MoCr3Ga2C2 (P3m1) was studied in r2SCAN, where its mean ε2 over 800–2500 nm (interband only, no Drude term) equals 35.

Within r2SCAN, PdCaBaO3 (C2/m, monoclinic) is found to have a bulk modulus B of 107 GPa.

Ni6MnHf (P4/mmm, tetragonal) was studied in r2SCAN, where its ωp equals 3.53 eV, its square root of the mean-square Fermi velocity equals 3.35 ×10⁵ m/s, its figure of merit ρ0λ equals 16.9 ×10⁻¹⁶ Ω m², its minimum plasma energy ħω_p equals 2.34 eV, its maximum plasma frequency equals 3.99 eV and its best-axis ρλ equals 13.9 ×10⁻¹⁶ Ω m².

V12Ni (R-3m) was studied in r2SCAN, where its net magnetic moment μ equals 0.09 μB/atom.

FeLaCsS3 (P21/m, monoclinic) was studied in r2SCAN+rVV10, where its enthalpy of formation equals -1.61 eV/atom.

Within r2SCAN, Al2Hf6N (Fm-3m, cubic) is found to have an imaginary part of the interband dielectric function at 3 eV of 15 and an imaginary part of the interband dielectric function at 5 eV of 10.

Within r2SCAN, SnAl2Ag8 (C2/m, monoclinic) is found to have a stiffness coefficient c46 of 1.3 GPa.

Within r2SCAN, Sn2InSr2 (P4/mnc, tetragonal) is found to have a wavelength of the reflectance dip of 560 nm and a R_min at the reflectivity dip of 50 %.

Fe4WTa (F-43m, cubic) was studied in r2SCAN, where its Ta 5d orbital occupancy per atom equals 4.1, its occupied Ta 5d band centre relative to EF equals -2.59 eV, its W 5d orbital occupancy per atom equals 5.1, its occupied W 5d band centre relative to EF equals -2.41 eV, its Fe 3d orbital occupancy per atom equals 6.7 and its occupied Fe 3d band centre relative to EF equals -2.76 eV.

RbNiIO6 (P312) was studied in r2SCAN, where its energy offset between the first and second valence bands equals 0.22 eV.

Within r2SCAN, AuSr2O3 (Immm, orthorhombic) is found to have a CIELAB lightness L* of 56, a CIELAB a* of 13, a CIE 1976 b* coordinate of 8 and a chroma C* of 15.

Mg2Ag5Au (Pbam) was studied in r2SCAN, where its first-neighbor distance r(Mg–Au) equals 2.83 Å and its nearest-neighbour spacing d(Ag–Ag) equals 2.88 Å.

Within r2SCAN, Hf4ScN5 (R-3m, rhombohedral) is found to have an electric field gradient (EFG) Vzz at scandium nuclei of 0.13 ×10²¹ V/m², a quadrupole asymmetry parameter for scandium of 0.00, an abs(CQ) for Sc of 0.707 MHz and a highest nuclear quadrupole resonance frequency of scandium of 0.151 MHz.

Ag2YSbSe4 (P2/m, monoclinic) was studied in r2SCAN, where its ⟨q_Bader⟩(Ag) equals 0.42 e, its ⟨q_Bader⟩(Y) equals 1.96 e, its ⟨q_Bader⟩(Sb) equals 1.02 e and its ⟨q_Bader⟩(Se) equals -0.95 e.

Within r2SCAN, SrZn (Pm-3m) is found to have an average volume per atom of 29.3 Å³ per atom.

Al4In3MgSr2 (P-4m2, tetragonal) was studied in r2SCAN, where its mean ε2 over 800–2500 nm (interband only, no Drude term) equals 22.